An In atom (bonded to 6 O at 2.10 to 2.25 Å) in a-InGaZnO4 (cooling rate 3 K/ps) (quenched, defect-free, sample ID 3) was studied in LAK on r2SCAN geometries (remark: such values missed their lab check, which had only other elements; a learned potential made the glass), where its ¹¹⁵In NMR quadrupolar coupling parameter C_Q equals -198 MHz.